## amorphous InGaZnO4, O atom (neighbours Ga at 1.87 Å (which has 5 O), Zn at 1.92 Å (4 O), Zn at 1.96 Å (4 O); 2.66 Å from the defect) at an O vacancy holding two H (charge +1; as two H on metals; the missing O was bonded to 1 Ga and 2 Zn; nearest metals Zn at 1.7 Å, Zn at 2.6 Å, Ga at 3.5 Å, Zn at 3.5 Å and Zn at 3.5 Å)
r²SCAN results
remark: a learned potential made the glass; this form is never the stable one in HSE06
local s spin magnetization inside the PAW sphere: 0.004 electrons
p spin population ρp inside the atom's PAW sphere: 0.069 electrons